Simulation summary

Na2CrF4 (space group P2_1/c, #14) by r²SCAN (remark: the magnetic order is undecided) => largest atom-resolved magnetic moment 3.06 Bohr magnetons, saturation magnetic polarisation Js 0.53 T, ferromagnetic stabilization energy relative to the lowest competing magnetic order 1 meV per magnetic atom
AgTaCl7 (space group C2/m) by r2SCAN+rVV10 => largest atom-resolved magnetic moment 0.36 Bohr magnetons, saturation magnetic polarisation Js 0.00 T, ferromagnetic stabilization energy relative to the lowest competing magnetic order -9 meV per magnetic atom
RbCoBr3 (space group R-3c, #167) by r2SCAN+rVV10 => largest atom-resolved magnetic moment 2.50 Bohr magnetons, saturation magnetic polarisation Js 0.00 T, ferromagnetic stabilization energy relative to the lowest competing magnetic order -141 meV per magnetic atom; vs measured: RbCoBr3 (P63/mmc): ordered moment 3.4 μB (for Co, 4.4 K)
Bi2MnGaO6 (space group Cm, #8) by r2SCAN+U+rVV10 => largest atom-resolved magnetic moment 3.29 Bohr magnetons, saturation magnetic polarisation Js 0.36 T, ferromagnetic stabilization energy relative to the lowest competing magnetic order 9.1 meV per magnetic atom
Co3Ni3Pt2 (space group R-3m, #166) by GGA-PBE => largest atom-resolved magnetic moment 1.87 Bohr magnetons, saturation magnetic polarisation Js 0.99 T, absolute spin polarisation at the Fermi level 67 %, ferromagnetic stabilization energy relative to the lowest competing magnetic order 76 meV per magnetic atom
Ti4Mn3Fe5 (space group P-3m1, #164) by r²SCAN => largest atom-resolved magnetic moment 3.48 Bohr magnetons, saturation magnetic polarisation Js 0.57 T, absolute spin polarisation at the Fermi level 10 %, ferromagnetic stabilization energy relative to the lowest competing magnetic order -49 meV per magnetic atom
Sr2TaO4 (space group I4/mmm, #139) by r²SCAN => largest atom-resolved magnetic moment 0.22 Bohr magnetons, saturation magnetic polarisation Js 0.00 T, absolute spin polarisation at the Fermi level 0.0 %, ferromagnetic stabilization energy relative to the lowest competing magnetic order -15 meV per magnetic atom
Li2Co2(PO4)(P2O7) (space group P1) by r2SCAN+U => largest atom-resolved magnetic moment 3.04 Bohr magnetons, saturation magnetic polarisation Js 0.00 T, ferromagnetic stabilization energy relative to the lowest competing magnetic order -5 meV per magnetic atom